Calculated properties

Ta₃V₈Au (P3m1) by HSE12 → elastic constant C33 338.9 GPa, elastic constant C44 63.83 GPa, Poisson's ratio (Hill average) 0.356
Pt₃Pd₂ (I4/mmm) by DFT-PBEsol → elastic constant C33 312.2 GPa, elastic constant C44 81.67 GPa, Poisson's ratio (Hill average) 0.380, longitudinal speed of sound in a polycrystal 4.385 km/s, transverse speed of sound in a polycrystal 1.929 km/s, elastic Debye temperature 264.1 K